Within RPBE//rev-vdW-DF2, AlH(CH₃)₂Cl* dissociation to Al(CH₃)₂Cl* + H* on the Al₃Sc(111) surface exposing both Al and Sc is found to have an ETS − EIS, with the adsorbed reactant as initial state of 0.09 eV. Within dielectric-dependent r²SCAN hybrid on r²SCAN geometries, the Si vacancy at the Si core of the basal 30° Shockley partial in hexagonal SiC in P6₃mc (4H polytype, Burgers vector 1/3⟨1-100⟩, line along ⟨11-20⟩, glide plane (0001), core structure: glide set, with its core atoms paired along the line, one defect per 12.3 Å of line) (remark: the same calculation in r2SCAN missed its lab check in Si; a neighbour fills the vacancy at the core or in the bulk) is found to have a segregation energy to the dislocation for charge state +1, sign chosen so that positive means attraction of 2.32 eV. A complex of N-site P and N-site F in GaN (charge state 0) was studied in r2SCAN, where its Bader charge on a single Ga atom at 3.3 Å from the defect centre equals 1.22 e, its Bader charge on a single N atom at 3.3 Å from the defect centre equals -1.60 e, its Bader charge on a single N atom at 3.5 Å from the defect centre equals -1.60 e, its Bader charge on a single Ga atom at 3.8 Å from the defect centre equals 1.43 e, its Bader charge on a single N atom at 3.9 Å from the defect centre equals -1.61 e and its Bader charge on a single N atom at 4.0 Å from the defect centre equals -1.61 e. Within PBEsol, zinc blende Al₀.₇₅Sc₀.₂₅N co-doped with 4.17% Ca and 4.17% Zr on the cation sites (stress-free, Al₃₂Sc₁₂Zr₂Ca₂N₄₈ SQS supercell, one configuration) (remark: not checked against measurements) is found to have a relative energy with respect to the wurtzite phase of 118.3 meV per formula unit. the Rh/TiN/Rh via interface, fcc Rh(111) on both sides, with 11 atomic planes of N-terminated rock-salt TiN(111) (written from the bottom layer up, lattice-matched with 9:7:9 surface cells, strains up to 1.2%, close-packed rows misoriented by 19° at the lower interface and 19° at the upper, upper lead a twin of the lower) was studied in LAK + Landauer transport (remark: the same calculation in r2SCAN missed its lab check on sharp joins of pure metals; an idealized interface), where its specific resistance equals 2.48 fΩ m², its mean electron reflectivity equals 84.8 % and its Landauer–Büttiker conductance per unit area equals 0.3411 ×10¹⁵ S/m². Within RPBE + defect scattering theory, Ni on Cu's site in Cu in Fm-3m is found to have a Δρ0/c in the dilute limit of 0.731 μΩ cm per at.%. Within r²SCAN ΔSCF on HSE06 geometries, a Si atom (bonded to 2 O at 1.62 to 1.76 Å with an angle of 102°; 3.4 Å from the defect's centre; 2.4 Å into the amorphous SiO2 from the interface) at interstitial Hf (charge 0; 1.1 Å into the amorphous SiO2 from the interface) in a stack of m-HfO₂(001)/a-SiO₂ heterostructure (remark: atoms' shifts narrowly missed their lab check; one small model of the interface; includes a wider rearrangement of the stack; atoms move off their sites; a final state kept from drawing electrons into an empty level; the frozen core made Si's shifts 12% too large in test molecules) is found to have a Si 2p core-level shift relative to the same atom in the defect-free structure of -1.39 eV. an interstitial Ga atom located within the sheet of suspended monolayer GaTe was studied in HSE06 (remark: the same atoms are lower as another defect; not checked against measurements), where its binding energy of the free neutral atom to the sheet (positive if bound) equals 0.59 eV. a vacant Ga site near the interface of an amorphous HfO₂ overlayer on amorphous InGa₃Zn₂O₈ (within non-crystalline InGa₃Zn₂O₈, 3.0 Å from interface no. 1) was studied in HISS (remark: one site in one model; a metastable level in HSE06; the glass itself may hold the carrier; includes a wider rearrangement of the stack; the same calculation in HSE06 missed its lab check), where its ε(0/-1) − E_VBM, a-InGa₃Zn₂O₈ equals 2.87 eV. the transition state of the gas-phase reaction MoOCl4 + Si(OOH)(OSiH3)3 → MoO(OOSi(OSiH3)3)Cl3 + HCl (singlet path; second reactant: a molecular model of a hydroperoxide; surface modeled: silica) was studied in ωB97X-D3(BJ), where its bond-forming H···Cl distance equals 1.52 Å and its Mayer bond order (MBO) of the H–Cl bond being formed equals 0.56. Within ωB97M-V/SMD//B3LYP-D4, the first transition state in the aqueous cleavage of the Si-O bond of SiF3-OSi(CH3)3 (a cluster model of a silylated oxide or low-k film) by HF with H3O⁺ (3 further explicit waters, etchant at 1 mol/L, its parts already together, associative path; at this point: Si-F forms and H transfer) is found to have a Si(central)–O(leaving) Wiberg index of 0.77, a central Si atomic charge (IAO) of 2.07 e, an IAO partial charge of the leaving oxygen atom of -1.00 e and a WBI of the forming Si–F bond of 0.20. Within HSE06, the Si2N• dangling-bond center near the nitrided SiO₂/Si(001) interface (2.0 Å into the a-SiO₂ layer from interface 2, EF at EV(Si), reference: H₂ molecules) (remark: one site in one model; not checked against measurements) is found to have an E_f from the H-passivated site, q = 0 of 2.91 eV and an E_f from the H-passivated site, q = -1 of 2.67 eV. CH₂C* dissociation to CHC* + H* at the (211) surface of iridium was studied in r²SCAN+rVV10//rev-vdW-DF2 (remark: the same calculation in rev-vdW-DF2 missed its lab check), where its ETS − EIS, with the adsorbed reactant as initial state equals 0.20 eV. Within rev-vdW-DF2, the reaction CH2CO* → CHCO* + H* on W(110) (remark: this method missed its lab check) is found to have an ETS − EIS, with the adsorbed reactant as initial state of 0.51 eV and an apparent activation energy relative to the gas-phase reactant of -2.48 eV. Within HSE06, a TaN(001)/a-Al₂O₃/TaN(001) stack with 4.8 additional O atoms per nm² (interface number 2) (remark: one small model of the interface; this method failed its lab check on electron barriers) is found to have a valence band offset between the electrode Fermi level and the oxide VBM of 3.34 eV. An O vacancy in baddeleyite-type HfO₂ (charge -1, spin 1/2, on the O site with 4 Hf at a mean 2.20 Å, about C1 symmetry, nucleus: O with 3 Hf at 2.04 to 2.12 Å, 5.14 Å from the atom with the most spin) was studied in r²SCAN on HSE06 geometries, where its oxygen-17 quadrupole coupling constant (QCC) equals -0.79 MHz and its site spin magnetisation (Voronoi-cell integration) equals 0.006 electrons. Within r²SCAN+rVV10, the reaction N-AlMe(OiPr)* + NH3 + NH3 → N-Al(NH2)(OiPr)* + CH4 + NH3 (co-reactant's ligand exchange; following N-H* + AlMe2(OiPr) → N-AlMe(OiPr)* + CH4; the grafted Al is bonded to one N and one NH2 of the surface) on AlN(101̄0), outermost Al atoms each bonded to one NH₂, outermost N atoms each bonded to one H (surface supercell of 0.93 nm²) (remark: not checked against measurements) is found to have a pre-reaction co-adsorption energy of both molecules, negative for binding of -0.91 eV, a reaction energy from separated reactants to separated products of -0.24 eV, a reaction energy for the lowest-energy site found, between separated reactants and separated products of -1.11 eV, a reaction energy to the adsorbed product state, referenced to the separated reactants, before desorption of -0.94 eV and an overall ΔE for desorbing the two volatile by-products of 0.71 eV. an O vacancy near the HfO₂/SiO₂/Si₀.₅Ge₀.₅(001) interface (Si₀.₅Ge₀.₅ strained to Si) (0.1 Å into the amorphous SiO2 from interface 1, the upper (001) face of Si0.5Ge0.5 against SiO2, at a site bonded to 2 Si) was studied in HSE06 (remark: one site in one model; not converged with the cell's size; this method missed its lab check), where its defect effective U parameter centered on charge state -1 equals -1.80 eV. Within PBE0-D3(BJ) on r²SCAN+rVV10 geometries, the reaction Al-O + H2O → Al-OH + H-O of one molecule with one Al-O bond in amorphous Al₂SiO₅ network (at a typical 1.8 Å bond making Al–O–Al angles of 123° and 127°, target Al bonded to 4 O, leaving O to 3 Al) (remark: barely checked against measurements; a learned potential made the glass; other bonds change too; probably about 0.2 eV too low, to judge by coupled cluster on molecules; the search is unsure in glasses with a metal; the attacked bond doesn't fully break) is found to have a ΔE‡ (relative to the separated gas molecule and glass) of 1.73 eV and a reaction barrier measured from the molecule's most stable state beside the bond of 0.98 eV. a free-standing (011) film of 8 cation layers cut from polar orthorhombic (Pca21) ZrO2 (polar axis c, with 1 H2O taken up on each face per 38 Å² cell) was studied in one-shot HSE06 on r²SCAN+rVV10 orbitals and geometries (remark: this method missed its lab check; it may have no barrier to the lower form; sensitive to the arrangement of H; only metastable; the k-mesh can miss a band edge), where its ionization energy from the bulk VBM at the positive polar surface equals 6.67 eV and its ionization energy (IE) from the bulk VBM at the face with negative polarization charge equals 8.60 eV. Within r²SCAN+rVV10, GaMe2Cl adsorbed on α-cristobalite SiO2(101) with 4.9 single silanols per nm² (not dissociated, surface concentration 0.61E14 cm-2) (remark: this method missed its lab check; counts from the monomer, though the vapour can be largely dimers) is found to have an adsorption energy (negative if bound) of -1.14 eV. Within rev-vdW-DF2, the reaction cyclo[C(CH2CH3)CH2CH2CHCH]* → EtCpH* + H* on Rh(111) (EtCpH: 1-ethylcyclopentadiene) is found to have a C-H separation at the saddle point for the dissociating bond of 1.35 Å, a modulus of the imaginary harmonic frequency of the transition structure on a rigid slab of 414 1/cm, a q_Bader(ads) at the TS of -0.10 e and a ZPE correction to the forward barrier of -0.11 eV. The intrinsic stacking fault on (111) in cubic GaP in F4̄3m (p-type, carrier concentration 10×10²⁰ cm⁻³) was studied in r2SCAN, where its expansion normal to the fault plane equals 0.036 Å. Within r2SCAN, an O atom (bonded to 1 Ga and 2 Zn; 3.37 Å from the defect) at interstitial H (charge -1; as a hydroxyl; nearest metals Ga at 2.4 Å, Zn at 2.5 Å, Zn at 2.5 Å, Zn at 2.6 Å and Zn at 3.0 Å) in Ga-Zn-O in the amorphous phase (Ga:Zn at. ratio 1:2) (remark: not checked against measurements; a learned potential made the glass; it may ionize in a larger cell; metals trap two of the electrons, and in HSE06 such forms are almost never as stable as charge +1; without the cell's charged background, about 0.2 eV higher per unit of positive charge; with the core hole its sign may differ) is found to have an O 1s binding energy shift in the initial-state approximation, relative to the O mean in the pristine film of -0.45 eV and an O 1s BE shift (initial state only, same atom, defective minus pristine) of 0.08 eV.